Calculated properties

Compound; Symmetry; Case; Theory; Median free path (heat carriers) [nm]; Median speed (heat carriers) [km/s]; Median lifetime (heat carriers) [ps]
Sr2ZnZrS5; Cmc2_1; at T = 300 K; r2SCAN; 12; 2.2; 5.7